DFT results

| Formula | Space group | Method | Remark | Result |
|---|---|---|---|---|
| titanium disilicide | No. 63 | RPBE + defect scattering theory | not checked against measurements | residual resistivity per at.% excess Ti in the dilute limit, with Si vacancies at the 4c Si site having another Si as nearest neighbor at 2.38 Å 135 micro-ohm cm; ρ$_{0}$ per at.% excess Si (dilute limit, Ti vacancies) 130 micro-ohm cm |
| titanium monosilicide | No. 62 | r²SCAN + defect scattering theory | not checked against measurements; this defect holds the excess only above a site fraction of about 2e-10 at 400 °C; only the initial slope, as a whole at.% may add far less; it's magnetic in only some functionals | dilute-limit residual resistivity increase per at.% of excess Ti, off-stoichiometry accommodated by Ti antisites on the Si sublattice 73.0 micro-ohm cm |